According to r²SCAN and r²SCAN+rVV10, CdMgTe₂ (#38) has a n (E ∥ a) of 2.502, a n (E ∥ b) of 2.442 and a refractive index for light polarized along the c axis of 2.362. According to r²SCAN and r²SCAN+rVV10, ZnIn2SeS3 (P1) has a refractive index n for polarisation along θ = 69° from z, φ = 133° from x of 2.424, a refractive index n for polarisation along θ = 49° from z, φ = 22° from x of 2.434 and a refractive index n for polarisation along θ = 49° from z, φ = −118° from x of 2.442. At the r²SCAN and r²SCAN+rVV10 level, AgTe₂Y (#113) shows an ordinary index of refraction no (E ⊥ c) of 3.167 and a refractive index for light polarized along the c axis of 3.025. According to r2SCAN, BaO₆PtTe (#149) has an ordinary index of refraction no (E ⊥ c) of 2.112 and a refractive index for light polarized along the c axis of 1.775. At the r2SCAN level, gamma-Hf(H₂PO₄)(PO₄)·2H₂O shows an index of refraction for z polarization of 1.547, a n (E ∥ b) of 1.556 and a n (E ∥ a) of 1.599. At the r2SCAN level, AlCdSbSe (#160) shows an ordinary index of refraction no (E ⊥ c) of 2.850 and a refractive index for light polarized along the c axis of 2.864. At the r²SCAN and r²SCAN+rVV10 level, Ba₃PSb₂ (#189) shows an ordinary index of refraction no (E ⊥ c) of 2.588 and a refractive index for light polarized along the c axis of 3.386. In the lab, RbAlSiO4 (Pna21) shows a refractive index of 1.53 (at 589 nm, in the basal plane) and a refractive index of 1.526 (at 589 nm, along c). At the r2SCAN level, RbAlSiO4 (Pna21) shows a n (E ∥ a) of 1.543, a n (E ∥ b) of 1.543 and a refractive index for light polarized along the c axis of 1.548.